Simulation summary

1. CoPd2 (Immm), (001) surface, 12.1 Å film: r2SCAN density of states within about 0.2 eV of the Fermi energy 0.620 states/eV per atom, spin polarization P close to the Fermi level -58.50 %, maximum spin magnetic moment on a single atom 2.285 μ_B
2. CsRb4I5 (R-3m): HSE06 formation energy from the elements -1.72 eV per atom